First-principles data

HSE run on Ga5Ge (Cmmm, No. 65), (010) surface plane, slab thickness = 6.0 Å (remark: doubtful) finished: average DOS within approximately ±0.2 eV of the Fermi level = 0.451 states/eV per atom